DFT results

| crystal | symmetry | method | result |
|---|---|---|---|
| K2BeSiSe4 | Fddd, #70 | r2SCAN+rVV10 | volume 27.2 Å³ per atom |
| NpBr3·6H2O | P2/c, #13 | r2SCAN+rVV10 | formation enthalpy -1.26 eV/atom |